At the r²SCAN level, N at the C position in niobium indium carbide MAX phase (P6<sub>3</sub>/mmc, #194) (1 in 8) shows a substitutional energy of -0.7 eV.
At the MACE-MPA-0 (machine-learned potential) level, Se substituting for N in Ga4P3N (P-43m) (1 in 4) shows a substitutional energy of -1.8 eV.
At the GGA-PBE level, As at the Si position (site 1 of 4) in Hf<sub>2</sub>ZrTiSi<sub>4</sub> (Pm, #6) (1 in 16) shows a substitutional energy of 0.4 eV.
At the r²SCAN level, W at the Mo position (site 3 of 3) in Ti<sub>3</sub>Mo<sub>3</sub>Al<sub>2</sub>C<sub>4</sub> (P3m1, #156) (1 in 12) shows a substitutional energy of 0.2 eV.
At the revTPSS level, Au at the Pd position in palladium silicide (Pd<sub>2</sub>Si) (Fm-3m, #225) (1 in 16) shows a substitutional energy of 1.2 eV.
At the GGA-PBEsol level, Al at the Sc position in LuSc<sub>2</sub>F<sub>9</sub> (Cmmm, #65) (1 in 4) shows a substitutional energy of 2.0 eV.
According to MACE-MPA-0 (machine-learned potential), Sb at the Si position in beta-silicon nitride (1 in 12) has a substitutional energy of 5.7 eV.
According to GGA-PBE, Pb at the In position in Sc<sub>3</sub>In<sub>2</sub>N<sub>5</sub> (C2/m, #12) (1 in 6) has a substitutional energy of 2.4 eV.
According to r2SCAN+D3(BJ), Bi at the Te position in TlGaSeTe (R3m, #160) (1 in 7) (remark: doubtful) has a substitutional energy of 1.1 eV.
At the MACE-MPA-0 (machine-learned potential) level, O at the N position (site 5 of 8) in GeSi<sub>2</sub>N<sub>4</sub> (Pm, #6) (1 in 16) shows a substitutional energy of -1.7 eV.
According to MACE-MPA-0+D3(BJ) (machine-learned potential), Si at the Hf position in HZO (HfZrO<sub>4</sub>) (P-4m2, #115) (1 in 4) has a substitutional energy of 2.9 eV.
According to GGA-PBEsol, Pt substituting for Ni (14-fold site) in Mg3Ni20B6 (Fm-3m) (1 in 20) has a substitutional energy of -0.2 eV.